Simulation summary

| compound | space group | theory | r2SCAN gap with SOC [eV] |
|---|---|---|---|
| KTl2SbBr6 | No. 146 | r2SCAN+SOC | 2.88 |
| C12H12I3N2Sb | No. 2 | r2SCAN+SOC | 2.24 |